Calculated properties

Na2BeF4 (#139) was studied in r2SCAN0, where its net spin moment equals 0.00 Bohr magnetons per atom.
Within PBE, ZnBe2Cl6 (I-42d) is found to have a net spin moment of 0.00 Bohr magnetons per atom.
GaTaO3 (#160) was studied in r²SCAN, where its net spin moment equals 0.00 Bohr magnetons per atom.
Within r²SCAN, Mn2Rh4GaSb (#123) is found to have a net spin moment of 1.26 Bohr magnetons per atom.
Ba2Rh3Pb (P63/mmc) was studied in r²SCAN, where its net spin moment equals 0.00 Bohr magnetons per atom.
CaMnSi (#129) was studied in PBE, where its net spin moment equals 0.00 Bohr magnetons per atom.
CsH2AsO4 (Fdd2) was studied in r²SCAN, where its net spin moment equals 0.00 Bohr magnetons per atom.
Within r²SCAN, Zr6IrPb (Pm-3) is found to have a net spin moment of 0.00 Bohr magnetons per atom.
KMnSbF6 (#12) was studied in r2SCAN+rVV10 (remark: the magnetic order is undecided), where its net spin moment equals 0.56 Bohr magnetons per atom.
2H-CdI2 was studied in HSE06+D3, where its net spin moment equals 0.00 Bohr magnetons per atom.
LiMnO2 (Pmmn) was studied in r2SCAN+U, where its net spin moment equals 0.00 Bohr magnetons per atom.
spinel Na2WO4 was studied in HSE06, where its net spin moment equals 0.00 Bohr magnetons per atom.
Within PBE, CrSeBr (#156) is found to have a net spin moment of 1.00 Bohr magnetons per atom.
Within r2SCAN+rVV10, Li2Sr4Mg6N7 (P-3m1) is found to have a net spin moment of 0.00 Bohr magnetons per atom.
Within r2SCAN+rVV10, Li4Eu3GeAs2 (#166) (remark: the magnetic order is undecided) is found to have a net spin moment of 0.00 Bohr magnetons per atom.
Within r²SCAN, BaCoMnOSe2 (#11) is found to have a net spin moment of 0.00 Bohr magnetons per atom.
Within r²SCAN, Co3Si4O12 (#12) is found to have a net spin moment of 0.00 Bohr magnetons per atom.
Within PBE, LuOF (P4/nmm) is found to have a net spin moment of 0.00 Bohr magnetons per atom.
fluorite UO2 was studied in r²SCAN, where its net spin moment equals 0.00 Bohr magnetons per atom.
SrSO4 (Cmcm) was studied in r2SCAN+rVV10, where its net spin moment equals 0.00 Bohr magnetons per atom.
Within r²SCAN, Cu2CoO3 (#36) is found to have a net spin moment of 0.00 Bohr magnetons per atom.
Within r²SCAN, NaLiLu2O4 (#51) is found to have a net spin moment of 0.00 Bohr magnetons per atom.
Mn4NiRh2Pd (#123) was studied in r²SCAN, where its net spin moment equals 2.29 Bohr magnetons per atom.
Within r²SCAN, Ti2CrSi6 (#21) (remark: the magnetic order is undecided) is found to have a net spin moment of 0.00 Bohr magnetons per atom.